| compound | system | functional | remark | number of broken back bonds per cell |
|---|---|---|---|---|
| initially bare Si(111)-(2×2) adatom–rest-atom surface after adsorption of 5.9 HBr per nm² | in-plane supercell area: 1.53 nm2 | r2SCAN+rVV10 | a rebuilt layer, which a real surface needn't reach | 9 |
| β-Si3N4(10-10) with 4.5 NH2 and 4.5 NH per nm², after replacing 0.8 NH2 per nm² by F | 1.32 nm² cell | r2SCAN+rVV10 | - | 0 |
| hydroxylated β-Ga2O3(010) (5.8 terminal and 5.8 bridging OH/nm²) after adsorption of 5.8 HF/nm² | in-plane supercell area: 1.37 nm2 | r2SCAN+rVV10 | the starting surface has a lower form | 0 |
| initially bare Ir(100), after adsorbing 13.6 F per nm² | 1.18 nm² cell | r2SCAN+rVV10 | - | 0 |
| 4H-SiC(0001), with one H on each top Si atom, after adsorbing 6.1 HCl per nm² | 0.98 nm² cell | r2SCAN+rVV10 | a rebuilt layer, which a real surface needn't reach; on the hexagonally stacked one of this polytype's two terraces | 7 |
| initially bare GaN(10-10), after adsorbing 18.3 H per nm² | 0.99 nm² cell | r2SCAN+rVV10 | a rebuilt layer, which a real surface needn't reach | 4 |
| Ge(100)-(2×1), with one H on each dimer atom, after adsorbing 3.1 HCl per nm² | 1.28 nm² cell | r2SCAN+rVV10 | a rebuilt layer, which a real surface needn't reach | 5 |
| ZrN(100) surface carrying 14.3 adsorbed sulfur atoms per nm², with no adsorbates beforehand | in-plane supercell area: 0.84 nm2 | r2SCAN+rVV10 | a rebuilt layer, which a real surface needn't reach; its electronic state is in doubt; the slab may be too thin | 40 |